Computed values

Task: estimate the DFT-r2SCAN result for a neutral O vacancy defect (site 1 of 3) in KH₃Cu₂P₂O₈F₂ in C2/m (36-atom cell).
Answer: net spin magnetic moment per cell 2 Bohr magnetons and maximum site-projected spin moment 0.736 Bohr magnetons

Q: What does DFT-PBEsol give for Au substituting for P in wurtzite-derived Mg₂PN₃ (25% Au)?
A: The net spin magnetic moment per cell is 1.999 Bohr magnetons and the maximum site-projected spin moment is 0.469 Bohr magnetons.

Q: What does DFT-r2SCAN give for Cr substituting for Mo in HfMoO₄ in I4₁/amd (1 in 4)?
A: The net spin magnetic moment per cell is 8 Bohr magnetons and the maximum site-projected spin moment is 2.283 Bohr magnetons.

Task: estimate the r2SCAN+D3(BJ) result for As substituting for Ge in orthorhombic CuGeO₃ (1 in 8) (remark: not the ground state).
Answer: net spin magnetic moment per cell 7 Bohr magnetons and maximum site-projected spin moment 0.681 Bohr magnetons

Q: What does DFT-r2SCAN give for a neutral Cl vacancy defect in CsClF₂ in R3̄m (32-atom cell)?
A: The net spin magnetic moment per cell is 1 Bohr magnetons and the maximum site-projected spin moment is 0.238 Bohr magnetons.

Task: estimate the DFT (LDA) result for Au substituting for Mg (site 2 of 2) in beta-MgMoO₄ (1 in 4).
Answer: net spin magnetic moment per cell 1 Bohr magnetons and maximum site-projected spin moment 0.476 Bohr magnetons

Task: estimate the DFT-PBEsol result for Ag substituting for Cd in Na₂YbCdSb₂ in Pmc2₁ (1 in 4) (remark: doubtful).
Answer: net spin magnetic moment per cell 0.206 Bohr magnetons and maximum site-projected spin moment 0.049 Bohr magnetons

Task: estimate the r2SCAN-L result for a neutral Al vacancy defect in Al₂TeSe₄ in I4/m (28-atom cell) (remark: doubtful: the moment doesn't fit the electron count, so bands are partly filled on this k-mesh).
Answer: net spin magnetic moment per cell 1.429 Bohr magnetons and maximum site-projected spin moment 0.100 Bohr magnetons